DFT results

| Formula | Space group | System | Functional | Remark | Result |
|---|---|---|---|---|---|
| Ti4Pt4GeSi3 | R3m | neutral Ti vacancy (site 1 of 4), 36-atom cell, from the pure elements | r²SCAN+rVV10 | doubtful: it includes the strain energy of another functional's geometry | ΔEf 4.75 eV |
| ZrHf2C2N | P3m1 | - | rVV10 | - | mean density of states in a window of roughly ±0.2 eV centred on EF 0.168 states/eV per atom |
| Zn2IrGe | - | film with its surfaces parallel to the (0001) planes, approximately 8 Å thick, indexed in the ordered unit cell, with Cu on the outermost Zn sites | TASK | - | WF 4.08 eV |
| YNbN2 | P63/mmc | V substituting for Nb, 1 in 8 | DFT (PBEsol) | - | substitution energy E_sub 1.19 eV |